formula  symmetry  case  theory  remark  isotropic hyperfine parameter a for zirconium-91 [MHz]
ordered Hf$_{0.5}$Zr$_{0.5}$O$_2$  Pc, monoclinic  La$_{Zr}$–H$_{i}$ pair, polar orthorhombic phase, Hf and Zr in alternate (001) planes, charge -1, spin 1/2, about C1 symmetry, nucleus: Zr with 7 O at 2.12 to 2.38 Å and 1 H at 2.43 Å, with the most spin  PBEsol on HSE06 geometries  hardly checked against measurements for such a metal; this charge is never the stable one; much of the isotropic part may be the PAW potential's error; the isotropic part is numerically unsure by about 3 MHz; the orbital term is left out, and may be large; the isotropic part lacks core polarization  49.7
monoclinic ZrO$_2$  P2$_1$/c, monoclinic  point defect Y$_{Zr}$, charge 0, spin 1/2, about C1 symmetry, nucleus: Zr with 7 O at 2.05 to 2.25 Å, 2.17 Å from the atom with the most spin  DD-PBE0 on HSE06 geometries  a lower, rearranged state exists; the isotropic part is numerically unsure by about 3 MHz; the isotropic part lacks core polarization  10.8